{"formula": "KBrF4", "sg": "I4/mcm, #140", "case": "neutral F interstitial, 24-atom cell, from the pure elements", "xc": "r2SCAN+D4", "remark": "doubtful: it includes the strain energy of another functional's geometry", "defect formation enthalpy ΔHf [eV]": 0.19}
{"formula": "Mg14AlSn", "sg": "P312, #149", "case": "neutral vacant Mg site (next to 1 Al, 10 Mg and 1 Sn), 48-atom cell, from the pure elements", "xc": "PET-OMat-S (machine-learned potential)", "defect formation enthalpy ΔHf [eV]": 0.67}
{"formula": "ordered Ta0.5Nb0.5P", "sg": "C2, #5", "case": "neutral vacant Nb site (site 2 of 2), 36-atom cell, from the pure elements", "xc": "HSE06", "remark": "doubtful: it includes the strain energy of another functional's geometry", "defect formation enthalpy ΔHf [eV]": 5.43}
{"formula": "NbV2C2", "sg": "R-3m, #166", "case": "neutral vacant C site, 35-atom cell, from the pure elements", "xc": "PBEsol", "defect formation enthalpy ΔHf [eV]": 1.61}
{"formula": "Y3NbO7", "sg": "C2221, #20", "case": "neutral vacant Y site (7-fold site), 44-atom cell, from the pure elements", "xc": "r2SCAN+D3(BJ)-ATM", "remark": "doubtful: it includes the strain energy of another functional's geometry", "defect formation enthalpy ΔHf [eV]": 14.35}
{"formula": "MgLaCuZn", "sg": "F-43m", "case": "neutral Cu-on-Mg antisite, 32-atom cell, from the pure elements", "xc": "rMS-RPBEl", "remark": "doubtful: it includes the strain energy of another functional's geometry", "defect formation enthalpy ΔHf [eV]": 1.06}
{"formula": "Ti3NbPt12", "sg": "P4/mmm, #123", "case": "neutral Ti antisite on the Pt site (site 2 of 5), 32-atom cell, from the pure elements", "xc": "MACE-MPA-0 (machine-learned potential)", "defect formation enthalpy ΔHf [eV]": -0.72}
{"formula": "La2Pt4AlGe3", "sg": "P-4m2", "case": "neutral Pt vacancy (site 2 of 3), 30-atom cell, from the pure elements", "xc": "SevenNet-0 (machine-learned potential)", "defect formation enthalpy ΔHf [eV]": 1.11}
{"formula": "GdNi2O4", "sg": "I41/a", "case": "neutral O interstitial, 28-atom cell, from the pure elements", "xc": "PBEsol", "defect formation enthalpy ΔHf [eV]": 1.98}
{"formula": "Mg2ZrPt3", "sg": "P4/mmm, #123", "case": "neutral Zr antisite on the Pt site (next to 8 Mg and 4 Pt), 24-atom cell, from the pure elements", "xc": "MS-B86bl", "remark": "doubtful: it includes the strain energy of another functional's geometry", "defect formation enthalpy ΔHf [eV]": 2.89}
{"formula": "ordered SrGa1.5Al0.5", "sg": "P-6m2, #187", "case": "neutral Al interstitial, 24-atom cell, from the pure elements", "xc": "MACE-MPA-0 (machine-learned potential)", "defect formation enthalpy ΔHf [eV]": 1.03}
{"formula": "Fe15Pd", "sg": "Pm-3m", "case": "neutral Fe vacancy (site 1 of 4), 32-atom cell, Fe-rich", "xc": "PET-OMat-S (machine-learned potential)", "defect formation enthalpy ΔHf [eV]": 1.84}